Calculated properties

ordered Hf₀.₆Zr₀.₄SSe (#8) | HSE06+D3(BJ) (remark: doubtful: it includes the strain energy of another functional's geometry) | formation energy from the elements: -1.69 eV per atom
Zr₄Ru₅Ga (#123), neutral Zr antisite on the Ru site (Zr_Ru) (site 1 of 3), 40-atom cell, μ_i = μ_i(pure element) | DFT (r2SCAN) | energy of formation: 3.17 eV
Ir₃Ni, (100) slab, thickness ≈ 8 Å, Ru substituted for the outermost Ir | hybrid DFT (HSE06) | electronic density of states near the Fermi level (within about 0.2 eV): 1.008 states/eV per atom
Cu4Hg2SnPbSe8 (Imm2) | DFT-PBEsol | electronic density of states near the Fermi level (within about 0.4 eV): 0.398 states/eV per atom | mixing energy relative to Cu₂HgSnSe₄ and Cu₂HgPbSe₄ in the Amm2 structure: -1.714 meV atom⁻¹
HfS2Cl2, Te substituting for Cl in a sheet, 1 in 12 | DFT (r2SCAN) | cell spin magnetic moment: 1 μB | largest single-site spin moment (m_max): 0.451 μB
Co₂Hf₃Ge₄ (#12) | DFT-PBEsol | electronic density of states near the Fermi level (within about 0.2 eV): 0.593 states/eV per atom | G_H: 73.47 GPa | Young's modulus E in the Hill approximation: 190.8 GPa | Poisson's ratio (Hill): 0.299 | v_L (polycrystal): 4.802 km s⁻¹ | S-wave velocity of the polycrystalline material: 2.572 km s⁻¹
Ag₅Cu₄(101̄0) (#157), 8.3-Å-thick slab | hybrid DFT (HSE06) | theoretical VBM–CBM gap: 0.00 eV
Zn₂SnS₄ (#111) | DFT-PBEsol | formation energy from the elements: -0.60 eV per atom
Ca₂Ti₂SnO₈ (#12) | rigid-ion Morse (force field) | bulk elastic modulus: 125 GPa
Ta₅Cr(100) (#65), 9.2-Å-thick slab | BEEF-vdW | theoretical VBM–CBM gap: 0.00 eV
NbMo₃S₂Se₆ (#156), neutral interstitial Mo (Moᵢ), 36-atom supercell | r2SCAN+rVV10 | largest atomic shift in the host crystal: 1.470 Å
ordered YSc₀.₅Ga₀.₅N₂(010) (#12), 8.1-Å-thick slab | DFT (r2SCAN) | theoretical VBM–CBM gap: 1.18 eV